Simulation summary

crystal & symmetry & theory & exfoliation energy per unit area [meV Å⁻²] & non-dispersion part of the exfoliation energy [meV Å⁻²] \\
\hline
Ge$_{2}$MnS$_{4}$ & R$\bar{3}$m & r²SCAN+rVV10 & 20.5 & 4.12 \\